Computed values

r2SCAN predicts that a neutral Ga vacancy defect (Vac$_\text{Ga}$) (14-fold site) in RuRh$_2$Ga$_3$ (space group No. 123) (periodic cell with 24 atoms) has a density of electronic states g(E) within roughly 0.4 eV on either side of the Fermi level of 0.476 states/eV per atom.
HSE06 predicts that a B dopant on a N site (B$_\text{N}$) (site 1 of 2) in CoSb2-type IrN$_2$ (1/24 substitution) (remark: doubtful: the cell isn't fully relaxed) has a ΔE$_{sub}$ of 0.22 eV.